First-principles data

[PBEsol ΔSCF on r2SCAN+rVV10 geometries] adsorbate-free Cu(111), surface Cu atom (bonded to 9 Cu, and to O of the adsorbate; 0.1 Å above the adsorbate-free surface's top heavy atom) beside intact adsorbed EtOH, surface coverage 1.14 nm⁻²: BE(Cu 2p3/2) relative to the Fermi edge with single-line experimental calibration = 932.43 eV, Cu 2p3/2 binding energy shift relative to the substrate peak = -0.38 eV